Simulation summary

## hexagonal Li6PtPb2 in P-62m, no. 189, Sn_Pb, 1 in 6
DFT (LDA) results
remark: doubtful
ΔE_sub: -0.28 eV